First-principles data

SiClF3 on the Si/Ti-terminated C54 TiSi2(131) surface (a < b < c setting) by rev-vdW-DF2 → shortest bond from adsorbate F to surface Ti 2.26 Å, longest F-Si bond length within the adsorbate 1.62 Å, Si-Cl bond length within the adsorbate 1.99 Å
SiF4 on hydroxylated anatase TiO2(001) with 4.7 terminal OH per nm², adsorbed without dissociation, 0.78/nm² by r²SCAN+rVV10 (remark: distant slab atoms move, so it may depend on the cell's size; the real surface's reconstruction is left out) → shortest bond from adsorbate F to surface Ti 2.11 Å, shortest bond from adsorbate Si to surface O 1.66 Å, largest change in Si-F bond length on adsorption 0.184 Å
atomic F adsorbed on N/Ti-terminated TiN(100) by rev-vdW-DF2 → shortest bond from adsorbate F to surface Ti 1.83 Å